We ran r²SCAN on the (Sc_Ga–F_i) defect complex in GaN (M_tot = 1 μ_B at q = 0, M_tot = 0 μ_B at q = -1) (remark: one charge is never the lowest (negative U); such values missed their lab check) and found that its effective mode energy in charge state 0, one-dimensional 0/-1 configuration coordinate is 19 meV, its E(q = -1, Req of q = 0) − E(q = -1, Req of q = -1) is 1.88 eV, its S (q = -1, from the q = 0 geometry) is 45 and its effective mode energy in charge state -1, one-dimensional 0/-1 configuration coordinate is 40 meV.

We ran DD-r2SCAN on the Pb_Zr defect in monoclinic ZrO2 (#14) (M_tot = 1 μ_B at q = +1, M_tot = 0 μ_B at q = 0) (remark: such values missed their lab check) and found that its effective mode energy in charge state +1, one-dimensional +1/0 configuration coordinate is 32 meV, its E(q = 0, Req of q = +1) − E(q = 0, Req of q = 0) is 1.46 eV, its S (q = 0, from the q = +1 geometry) is 35, its effective mode energy in charge state 0, one-dimensional +1/0 configuration coordinate is 37 meV and its PL FWHM (0 K, electron capture, initial charge +1) is 0.64 eV.

When the (C_Si–V_Si) defect complex in 4H-SiC (#186) (h-site Si next to h-site Si, N↑ − N↓ equivalent to 1 μB with defect charge +1 and 0 μB with defect charge 0) is calculated with r²SCAN (remark: the same atoms are lower as another defect; may be a broken-symmetry spin state; the spin is unsure; such values missed their lab check), the effective mode energy in charge state +1, one-dimensional +1/0 configuration coordinate is 37 meV, the E(q = 0, Req of q = +1) − E(q = 0, Req of q = 0) is 0.48 eV, the S (q = 0, from the q = +1 geometry) is 6.6, the effective mode energy in charge state 0, one-dimensional +1/0 configuration coordinate is 66 meV and the PL FWHM (0 K, electron capture, initial charge +1) is 0.46 eV.

We ran r²SCAN on La on Hf's site in HfO2 (Pca21) (net spin 2 μB at charge +1 and 1 μB at charge 0, in a metastable form at charge 0) (remark: the same atoms are lower as another defect; such values missed their lab check) and found that its effective mode energy in charge state +1, one-dimensional +1/0 configuration coordinate is 23 meV, its E(q = 0, Req of q = +1) − E(q = 0, Req of q = 0) is 0.85 eV, its S (q = 0, from the q = +1 geometry) is 22, its effective mode energy in charge state 0, one-dimensional +1/0 configuration coordinate is 30 meV and its PL FWHM (0 K, electron capture, initial charge +1) is 0.42 eV.

When Al on Ti's site in anatase TiO2 (I41/amd) (net spin 1 μB at charge 0 and 0 μB at charge -1) is calculated with DD-r2SCAN (remark: the same atoms are lower as another defect; such values missed their lab check), the effective mode energy in charge state 0, one-dimensional 0/-1 configuration coordinate is 43 meV, the E(q = -1, Req of q = 0) − E(q = -1, Req of q = -1) is 1.59 eV, the S (q = -1, from the q = 0 geometry) is 28, the effective mode energy in charge state -1, one-dimensional 0/-1 configuration coordinate is 52 meV and the PL FWHM (0 K, electron capture, initial charge 0) is 0.68 eV.

When Pt on Al's site in alpha-Al2O3 (R-3c) (net spin 1 μB at charge +2 and 0 μB at charge +1) is calculated with HSE (remark: such values missed their lab check), the effective mode energy in charge state +2, one-dimensional +2/+1 configuration coordinate is 59 meV, the E(q = +1, Req of q = +2) − E(q = +1, Req of q = +1) is 1.02 eV, the S (q = +1, from the q = +2 geometry) is 13, the effective mode energy in charge state +1, one-dimensional +2/+1 configuration coordinate is 68 meV and the PL FWHM (0 K, electron capture, initial charge +2) is 0.70 eV.

When the Na_Ga defect in β-Ga2O3 (#12) (6-coordinate Ga site, mean Ga–O bond length 2.00 Å, spin-only moments 1 μB (charge +1) and 0 μB (charge 0)) is calculated with r²SCAN (remark: the spin is unsure; such values missed their lab check), the effective mode energy in charge state +1, one-dimensional +1/0 configuration coordinate is 28 meV, the E(q = 0, Req of q = +1) − E(q = 0, Req of q = 0) is 0.64 eV, the S (q = 0, from the q = +1 geometry) is 13, the effective mode energy in charge state 0, one-dimensional +1/0 configuration coordinate is 35 meV and the PL FWHM (0 K, electron capture, initial charge +1) is 0.46 eV.

We ran r²SCAN on interstitial O in hexagonal La2O3 (P-3m1) (net spin 0 μB at charge 0 and 1 μB at charge -1, in a metastable form at charge 0) (remark: one charge is never the lowest (negative U); one vibration describes it poorly; such values missed their lab check) and found that its effective mode energy in charge state 0, one-dimensional 0/-1 configuration coordinate is 55 meV and its effective mode energy in charge state -1, one-dimensional 0/-1 configuration coordinate is 18 meV.

When the Se_O defect in cubic In2O3 (M_tot = 0 μ_B at q = +6, M_tot = 1 μ_B at q = +5) is calculated with r²SCAN (remark: it has rearranged away from the named sites; one charge is never the lowest (negative U); an unsure charge correction; one vibration describes it poorly; such values missed their lab check), the effective mode energy in charge state +6, one-dimensional +6/+5 configuration coordinate is 52 meV and the effective mode energy in charge state +5, one-dimensional +6/+5 configuration coordinate is 30 meV.

We ran HSE on the (Zr_Si–V_Si) defect complex in α-quartz SiO2 (M_tot = 1 μ_B at q = +1, M_tot = 0 μ_B at q = 0) (remark: such values missed their lab check) and found that its effective mode energy in charge state +1, one-dimensional +1/0 configuration coordinate is 21 meV, its E(q = 0, Req of q = +1) − E(q = 0, Req of q = 0) is 1.96 eV, its S (q = 0, from the q = +1 geometry) is 54, its effective mode energy in charge state 0, one-dimensional +1/0 configuration coordinate is 32 meV and its PL FWHM (0 K, electron capture, initial charge +1) is 0.65 eV.

We ran r²SCAN on the (Hf_Si–V_N) defect complex in beta-Si3N4 (#176) (3-coordinate N site, mean N–Si bond length 1.73 Å, spin-only moments 1 μB (charge +2) and 0 μB (charge +1)) (remark: one charge is never the lowest (negative U); one vibration describes it poorly; one charge would lose its carrier to a band; such values missed their lab check) and found that its effective mode energy in charge state +2, one-dimensional +2/+1 configuration coordinate is 21 meV, its S (q = +1, from the q = +2 geometry) is 45, its effective mode energy in charge state +1, one-dimensional +2/+1 configuration coordinate is 34 meV and its PL FWHM (0 K, electron capture, initial charge +2) is 0.49 eV.

When Y on Ge's site in rutile GeO2 (P42/mnm) (net spin 2 μB at charge +1 and 1 μB at charge 0) is calculated with HISS (remark: such values missed their lab check), the effective mode energy in charge state +1, one-dimensional +1/0 configuration coordinate is 35 meV, the E(q = 0, Req of q = +1) − E(q = 0, Req of q = 0) is 1.59 eV, the S (q = 0, from the q = +1 geometry) is 36, the effective mode energy in charge state 0, one-dimensional +1/0 configuration coordinate is 39 meV and the PL FWHM (0 K, electron capture, initial charge +1) is 0.64 eV.

When the (Mg_Hf–H_i) defect complex in ordered Hf0.5Zr0.5O2 (#7) (M_tot = 0 μ_B at q = +1, M_tot = 1 μ_B at q = 0) is calculated with DD-r2SCAN (remark: one charge is never the lowest (negative U); one vibration describes it poorly; such values missed their lab check), the effective mode energy in charge state +1, one-dimensional +1/0 configuration coordinate is 76 meV and the effective mode energy in charge state 0, one-dimensional +1/0 configuration coordinate is 35 meV.

We ran r²SCAN on the (Sn_Ga–F_i) defect complex in InGaZnO4 (#10) (no cation disorder, net spin moment per supercell 1 μB in charge state +1 and 0 μB in charge state 0) (remark: one charge would lose its carrier to a band; such values missed their lab check) and found that its effective mode energy in charge state +1, one-dimensional +1/0 configuration coordinate is 17 meV, its E(q = 0, Req of q = +1) − E(q = 0, Req of q = 0) is 1.50 eV, its S (q = 0, from the q = +1 geometry) is 53 and its effective mode energy in charge state 0, one-dimensional +1/0 configuration coordinate is 25 meV.